Calculated properties

Calculations on anatase TiO2 with 1 Mg for Ti and 2 Ta for Ti in 16 formula units (lowest arrangement found, stress-free, space group P-4m2, the ideal anatase cell's axes a ≤ b) with r²SCAN+rVV10 (remark: this method missed its lab check) yield a soft TO mode frequency for E ∥ a of 250 cm^-1, a polar soft-mode frequency ωSM along b of 250 cm^-1, a polar soft-mode frequency ωSM along c of 325 cm^-1, a soft-mode fraction of the ionic dielectric tensor component ε_ion,aa of 0.46, a fraction of the b-axis ionic permittivity due to the soft mode of 0.46 and a relative weight of the soft mode in the phonon part of the permittivity (E ∥ c) of 0.52.

Calculations on the CH₃C(CH₂)C(CH₃)CH₂O adsorbate on Ru(101̄5) with rev-vdW-DF2 yield a sum of net atomic Bader charges over the adsorbate of -0.66 e, a ΔWF on adsorption, 1.35 nm² per adsorbate of -0.40 eV and an upper end of the adsorbate's harmonic vibrational spectrum of 3065 cm^-1.